{"compound": "β-Si3N4", "system": "Cr_Si, charge +1, spin 1/2, about Cs symmetry, nucleus: N with 3 Si at 1.72 to 1.74 Å, 3.38 Å from the atom with the most spin, mean of 2 alike", "method": "PBEsol on HSE06 geometries", "¹⁴N isotropic hyperfine coupling constant [MHz]": -0.01, "¹⁴N anisotropic hyperfine constant b (A∥ = a + 2b) [MHz]": -0.30, "¹⁴N NQCC [MHz]": -1.97, "spin density integrated over the atom's Voronoi cell [electrons]": -0.006}
{"compound": "GaN", "system": "Fe_Ga–v_N pair, charge +3, spin 5/2, about C3v symmetry, nucleus: N with 1 Fe at 1.90 Å and 3 Ga at 1.94 to 2.00 Å, 1.9 Å from the atom with the most spin, mean of 3 alike", "method": "DD-PBE0 on HSE06 geometries", "¹⁴N isotropic hyperfine coupling constant [MHz]": 3.54, "¹⁴N anisotropic hyperfine constant b (A∥ = a + 2b) [MHz]": 0.71, "¹⁴N NQCC [MHz]": -0.81, "spin density integrated over the atom's Voronoi cell [electrons]": 0.205}